First-principles data

loss of H⁻ from ZrHCl₂ on gas-phase electron attachment to leave neutral ZrCl₂; PBE0-D3(BJ)//ωB97X-D3(BJ) (remark: not checked against measurements); thermochemical onset at 0 K: 2.37 eV
gas-phase dissociative ionization e⁻ + Si(OH)(OtBu) → Si(OtBu)⁺ + OH + 2 e⁻; B2GP-PLYP-D3(BJ)//ωB97X-D3(BJ) (remark: not checked against measurements); thermochemical onset at 0 K: 11.05 eV
the gas-phase ion-pair formation e⁻ + GaEt2Cl → GaEtCl⁻ + C2H5⁺ + e⁻; r2SCAN-D4//ωB97X-D3(BJ) (remark: not checked against measurements); thermochemical onset at 0 K: 9.22 eV
gas-phase ion-pair formation e⁻ + Sr(C5Me5) → Sr⁺ + C5Me5⁻ + e⁻; PBE0-D3(BJ)//ωB97X-D3(BJ) (remark: not checked against measurements); thermochemical onset at 0 K: 7.07 eV
e + SiH₃(OCH₂CF₃) → OCH₂CF₃ + SiH₃+ + 2e (dissociative ionization, gas phase); ωB97M-V//ωB97X-D3(BJ) (remark: not checked against measurements); thermochemical onset at 0 K: 12.73 eV
gas-phase dissociative electron attachment e⁻ + NiCpH → NiCp⁻ + H; ωB97M-V//ωB97X-D3(BJ) (remark: not checked against measurements; a ground state's spin is unsure); thermochemical onset at 0 K: 2.14 eV
Br⁺ fragment ion production via e⁻ + HfClBr₂ → HfClBr + Br⁺ + 2e⁻ in the gas phase; r2SCAN-D4//ωB97X-D3(BJ) (remark: not checked against measurements); thermochemical onset at 0 K: 16.56 eV
loss of Br⁻ from GaFBr₂ on gas-phase electron attachment to leave neutral GaFBr; r2SCAN-D4//ωB97X-D3(BJ) (remark: not checked against measurements); thermochemical onset at 0 K: 0.18 eV
gas-phase dissociative ionization e⁻ + c-C4H3F5 → C4H2F5 (SMILES FC1[CH]C(F)(F)C1(F)F) + H⁺ + 2 e⁻, parent molecule: 1,1,2,2,3-pentafluorocyclobutane; r2SCAN-D4//ωB97X-D3(BJ); thermochemical onset at 0 K: 17.76 eV
loss of F⁻ from BFBr₂ on gas-phase electron attachment to leave neutral BBr₂; ωB97M-V//ωB97X-D3(BJ) (remark: not checked against measurements); thermochemical onset at 0 K: 3.77 eV
loss of H⁻ from CH₂F on gas-phase electron attachment to leave neutral CHF; CCSD(T)//ωB97X-D3(BJ) (remark: not checked against measurements); thermochemical onset at 0 K: 3.27 eV
the gas-phase dissociative ionization e⁻ + AlF2Cl → AlF2⁺ + Cl + 2 e⁻; PBE0-D3(BJ)//ωB97X-D3(BJ) (remark: not checked against measurements); thermochemical onset at 0 K: 13.64 eV
gas-phase dissociative electron attachment e⁻ + GaCl2(NMe3) → GaCl(NMe3)⁻ + Cl; B2GP-PLYP-D3(BJ)//ωB97X-D3(BJ) (remark: not checked against measurements); thermochemical onset at 0 K: 2.79 eV
gas-phase DEA channel C₂F₅I + e⁻ → CF₂I⁻ + CF₃, parent molecule: pentafluoroiodoethane; CCSD(T)//ωB97X-D3(BJ) (remark: not checked against measurements); thermochemical onset at 0 K: 1.41 eV
the gas-phase dissociative electron attachment e⁻ + MoCp2(OH)2 → MoCp2(OH) + OH⁻; ωB97M-V//ωB97X-D3(BJ) (remark: not checked against measurements); thermochemical onset at 0 K: 1.16 eV
the gas-phase ion-pair formation e⁻ + H2S2 → SH⁺ + SH⁻ + e⁻, parent molecule: disulfane; PBE0-D3(BJ)//ωB97X-D3(BJ) (remark: not checked against measurements); thermochemical onset at 0 K: 10.88 eV
gas-phase dissociative electron attachment e⁻ + SiHMe → SiMe + H⁻; B2GP-PLYP-D3(BJ)//ωB97X-D3(BJ) (remark: not checked against measurements); thermochemical onset at 0 K: 2.62 eV
gas-phase ion-pair formation e⁻ + Ru(MeCp) → Ru⁺ + MeCp⁻ + e⁻; B2GP-PLYP-D3(BJ)//ωB97X-D3(BJ) (remark: not checked against measurements; an atom's spin-orbit lowering may be too small); thermochemical onset at 0 K: 8.91 eV
Cl⁺ fragment ion production via e⁻ + ZnClBr → ZnBr + Cl⁺ + 2e⁻ in the gas phase; CCSD(T)//ωB97X-D3(BJ) (remark: not checked against measurements); thermochemical onset at 0 K: 17.34 eV
the gas-phase dissociative electron attachment e⁻ + RuH2(CO) → RuH2⁻ + CO; ωB97M-V//ωB97X-D3(BJ) (remark: not checked against measurements); thermochemical onset at 0 K: 1.14 eV
gas-phase EI fragmentation SeF₂ + e⁻ → [SeF]⁺ + F + 2e⁻; B2GP-PLYP-D3(BJ)//ωB97X-D3(BJ) (remark: not checked against measurements); thermochemical onset at 0 K: 13.22 eV
gas-phase dissociative electron attachment e⁻ + Si(nBu)F3 → Si(nBu)F2⁻ + F; r2SCAN-D4//ωB97X-D3(BJ) (remark: not checked against measurements); thermochemical onset at 0 K: 5.47 eV
gas-phase dissociative electron attachment e⁻ + BCl(OiPr) → BCl + OiPr⁻; PBE0-D3(BJ)//ωB97X-D3(BJ) (remark: not checked against measurements); thermochemical onset at 0 K: 2.75 eV
the gas-phase dissociative electron attachment e⁻ + Mn(O2CH) → Mn + O2CH⁻; ωB97M-V//ωB97X-D3(BJ) (remark: not checked against measurements); thermochemical onset at 0 K: 0.13 eV
the gas-phase dissociative ionization e⁻ + CF3CH2OH → CF3CH2 + OH⁺ + 2 e⁻, parent molecule: 2,2,2-trifluoroethanol; CCSD(T)//ωB97X-D3(BJ); thermochemical onset at 0 K: 16.94 eV
gas-phase EI fragmentation ZrHF₃ + e⁻ → [ZrF₃]⁺ + H + 2e⁻; r2SCAN-D4//ωB97X-D3(BJ) (remark: not checked against measurements); thermochemical onset at 0 K: 10.90 eV
Cl⁻ + Ba channel in DEA to gaseous BaCl; r2SCAN-D4//ωB97X-D3(BJ) (remark: not checked against measurements); thermochemical onset at 0 K: 1.47 eV
loss of O⁻ from WO(OH) on gas-phase electron attachment to leave neutral W(OH); r2SCAN-D4//ωB97X-D3(BJ) (remark: not checked against measurements; a ground state's spin is unsure); thermochemical onset at 0 K: 6.66 eV
the gas-phase dissociative ionization e⁻ + MoCp2(OMe) → MoCp(OMe) + Cp⁺ + 2 e⁻; ωB97M-V//ωB97X-D3(BJ) (remark: not checked against measurements); thermochemical onset at 0 K: 11.55 eV
gas-phase dissociative electron attachment e⁻ + Hf(NEtMe)4 → Hf(NEtMe)3 + NEtMe⁻; r2SCAN-D4//ωB97X-D3(BJ) (remark: not checked against measurements); thermochemical onset at 0 K: 3.31 eV
Br⁻ formation from gaseous PBr₃ by electron-induced ion-pair dissociation, leaving PBr₂⁺; B2GP-PLYP-D3(BJ)//ωB97X-D3(BJ) (remark: not checked against measurements); thermochemical onset at 0 K: 7.69 eV
gas-phase dissociative ionization e⁻ + BuPO3H2 → CH2CH2P(O)(OH)2⁺ (rearranged) + C2H5 + 2 e⁻, parent molecule: butylphosphonic acid; ωB97M-V//ωB97X-D3(BJ) (remark: not checked against measurements); thermochemical onset at 0 K: 11.26 eV